[PBEsol on HSE06 geometries] monoclinic ZrO2 (space group P21/c), Hf on Zr's site next to Si on Zr's site, charge -1, spin 1/2, about C1 symmetry, nucleus: Zr with 7 O at 2.03 to 2.31 Å, 2.93 Å from the atom with the most spin (remark: the isotropic part is numerically unsure by about 3 MHz; the isotropic part lacks core polarization): isotropic hyperfine parameter a for zirconium-91 = -6.60 MHz